| compound | symmetry | case | theory | remark | surface energy [J/m²] |
|---|---|---|---|---|---|
| Zr4AuAg | P4/mmm | (110) facet, film 9.2 angstroms in thickness | PET-OMAD-S (machine-learned potential) | - | 1.67 |
| Ag2Cr2SiS6 | C2/m | (010) facet, film 15.4 angstroms in thickness | PBEsol | not the ground state | 0.73 |
| Mg3La3PdIn2 | P-62m | (10-10) surface, 19.8 Å film | BEEF-vdW | doubtful: it includes the strain energy of another functional's geometry | 0.99 |
| MnAl5 | P-62m | (10-10) surface, 8.1 Å film | PBEsol | - | 1.45 |
| Ga2SnBi2 | I4/mmm | (101) facet, film 3.7 angstroms in thickness | MACE-MPA-0 (machine-learned potential) | - | 0.37 |
| Ca3Zn4 | Immm | (010) surface, 8.8 Å film | r2SCAN | - | 0.88 |
| K2MnI5 | I4mm | (100) facet, film 12.5 angstroms in thickness | vdW-DF | doubtful: it includes the strain energy of another functional's geometry | 0.15 |
| MgAu2Bi | P4/mmm | (110) facet, film 9.7 angstroms in thickness | HSE06 | doubtful: it includes the strain energy of another functional's geometry | 0.57 |